[DFT (r2SCAN)] Nb0.5Al0.5B2 (P6/mmm), random mixed crystal: alloy formation energy relative to the end members = 5.3 meV atom⁻¹, interaction parameter Ω = 0.064 eV per shared site, density = 5.09 g cm⁻³, volume in excess of the Vegard's law prediction = 0.3 %
[r2SCAN+rVV10] Mo0.75Zr0.25Se2 (R3m), random mixed crystal: alloy formation energy relative to the end members = 63.7 meV atom⁻¹, interaction parameter Ω = 1.019 eV per shared site, spin magnetisation per atom = 0.02 μ_B/atom, density = 6.48 g cm⁻³, volume in excess of the Vegard's law prediction = -1.1 %